{"formula": "SrAg3AlGa", "sg": "P63/mmc", "xc": "SCAN+rVV10", "energy of mixing from SrAg3Ga2 and SrAg3Al2 in the P6/mmm structure [meV/atom]": 3.511}